Calculated properties

| Crystal | Symmetry | Case | Theory | Remark | Result | experiment |
|---|---|---|---|---|---|---|
| Ge5 N8 Si1 | F4̄3m, no. 216 | under uniaxial strain of +1.5% in the [111] direction | PBE+D3(BJ) | doubtful | hole effective mass m_h* harmonically averaged over directions 0.724 m_0 | - |
| Hf2 O9 Pb3 Zr1 | P4/mmm, no. 123 | - | DFT-PBEsol | doubtful | hole effective mass m_h* harmonically averaged over directions 0.466 m_0 | - |
| LiMgHBr2 | P2/m | - | PBE+U | doubtful | hole effective mass m_h* harmonically averaged over directions 1.317 m_0 | - |
| fluorite titanium dioxide | - | - | DFT-PBEsol | - | hole effective mass m_h* harmonically averaged over directions 0.572 m_0 | TiO2 (anatase, I41/amd): hole mass 0.8 m_e (298 K) |
| Fe2 O6 Pb1 Zr1 | R3, no. 146 | +2% uniaxial deformation along [0001], cell otherwise fixed | DFT-PBE | - | hole effective mass m_h* harmonically averaged over directions 2.149 m_0; maximum local spin moment 3.758 Bohr magnetons; strain energy 2.039 meV/atom; stress along the uniaxial loading direction (positive for tension) 2.991 GPa | - |
| orthorhombic silicon disulfide | - | +2.4% isotropic strain within the (001) plane | r2SCAN+D4 | - | hole effective mass m_h* harmonically averaged over directions 1.766 m_0; strain energy 1.821 meV/atom; mean in-plane stress (negative in compression) 0.441 GPa | - |
| Hf1 O6 Zr2 | I4/mmm, no. 139 | at 12 GPa | DFT-PBE | doubtful | hole effective mass m_h* harmonically averaged over directions 0.711 m_0 | - |
| Mo2 S7 Se1 W2 | Pm, no. 6 | -1.5% isotropic strain within the (001) plane | PBE+D3(BJ) | - | hole effective mass m_h* harmonically averaged over directions 0.798 m_0; strain energy 7.474 meV/atom; mean in-plane stress (negative in compression) -4.440 GPa | - |
| HZO (HfZrO₄) | Pc, no. 7 | -0.8% isotropic strain within the (001) plane | DFT-PBE | - | hole effective mass m_h* harmonically averaged over directions 1.919 m_0; strain energy 2.213 meV/atom; mean in-plane stress (negative in compression) -3.478 GPa | - |
| Ge1 Li8 O6 | P6₃cm, no. 185 | under uniaxial strain of +1.5% in the [11̄00] direction | DFT-r2SCAN | - | hole effective mass m_h* harmonically averaged over directions 2.343 m_0; strain energy 0.839 meV/atom; stress along the uniaxial loading direction (positive for tension) 1.914 GPa | - |
| Br2 Cs1 Ge1 I1 | P4/mmm, no. 123 | - | r2SCAN+D3(BJ) | - | hole effective mass m_h* harmonically averaged over directions 0.059 m_0 | - |
| Al2 Ga1 P3 | C222, no. 21 | -1% isotropic strain within the (010) plane | DFT (LDA) | - | hole effective mass m_h* harmonically averaged over directions 0.292 m_0 | - |